DFT results

crystal  space group  method  result
C8H4CuN4NiS4  P42/mmc  r2SCAN+rVV10  average second-order on-site IFC of Cu atoms 178 N/m; average second-order on-site IFC of Ni atoms 262 N/m; average second-order on-site IFC of C atoms 726 N/m; average second-order on-site IFC of N atoms 607 N/m; average second-order on-site IFC of H atoms 234 N/m; average second-order on-site IFC of S atoms 244 N/m
BeSnN2  Pna21  r2SCAN meta-GGA  average second-order on-site IFC of Be atoms 184 N/m; average second-order on-site IFC of Sn atoms 381 N/m; average second-order on-site IFC of N atoms 278 N/m
ZnCoO3  C2/c  r2SCAN+U  average second-order on-site IFC of Zn atoms 181 N/m; average second-order on-site IFC of Co atoms 502 N/m; average second-order on-site IFC of O atoms 251 N/m
hexagonal La7Ni3  P6_3mc  r2SCAN meta-GGA  average second-order on-site IFC of La atoms 49 N/m; average second-order on-site IFC of Ni atoms 35 N/m
SrZnSb  C2/m  r2SCAN+rVV10  average second-order on-site IFC of Sr atoms 68 N/m; average second-order on-site IFC of Zn atoms 64 N/m; average second-order on-site IFC of Sb atoms 90 N/m
Ba2ZnS3  Pnma  r2SCAN+rVV10  average second-order on-site IFC of Ba atoms 76 N/m; average second-order on-site IFC of Zn atoms 98 N/m; average second-order on-site IFC of S atoms 91 N/m
trigonal LaPdSbO6  P312  r2SCAN meta-GGA  average second-order on-site IFC of La atoms 143 N/m; average second-order on-site IFC of Pd atoms 630 N/m; average second-order on-site IFC of Sb atoms 564 N/m; average second-order on-site IFC of O atoms 218 N/m
orthorhombic silver aluminium oxide  -  r2SCAN meta-GGA  average second-order on-site IFC of Ag atoms 51 N/m; average second-order on-site IFC of Al atoms 434 N/m; average second-order on-site IFC of O atoms 262 N/m
InTaO4  Pnc2  r2SCAN meta-GGA  average second-order on-site IFC of In atoms 261 N/m; average second-order on-site IFC of Ta atoms 532 N/m; average second-order on-site IFC of O atoms 229 N/m
rhombohedral TaNSe  R-3m  r2SCAN+rVV10  average second-order on-site IFC of Ta atoms 325 N/m; average second-order on-site IFC of N atoms 267 N/m; average second-order on-site IFC of Se atoms 149 N/m
monoclinic Sn2P2Se6 (tin hexaselenohypodiphosphate)  P2_1/c  r2SCAN+rVV10  average second-order on-site IFC of Sn atoms 43 N/m; average second-order on-site IFC of P atoms 284 N/m; average second-order on-site IFC of Se atoms 109 N/m
Na5Pr4Ge4O16F  I-4  r2SCAN meta-GGA  average second-order on-site IFC of Na atoms 36 N/m; average second-order on-site IFC of Pr atoms 235 N/m; average second-order on-site IFC of Ge atoms 602 N/m; average second-order on-site IFC of O atoms 217 N/m; average second-order on-site IFC of F atoms 70 N/m